{"formula": "Pt5Pd2Zn", "sg": "I4/mmm", "case": "+2.4% biaxial strain in the (100) plane, other dimensions held", "xc": "SOGGA11", "near-Fermi-level density of states (DOS, window half-width ≈ 0.2 eV) [states/eV per atom]": 1.076}
{"formula": "FeGaIn", "sg": "Pmmm", "xc": "PBEsol+DMFT", "calculated band gap [eV]": 0.00}
{"formula": "Ca3TiAl2O9", "sg": "P-3m1", "xc": "DFT-PBEsol", "heat of formation [eV per atom]": -2.91}
{"formula": "MnTe2", "sg": "P63mc", "xc": "rev-vdW-DF2", "heat of formation [eV per atom]": -0.19, "measured": "MnTe2 (Pa-3): formation enthalpy -30 kcal/mol (298 K)"}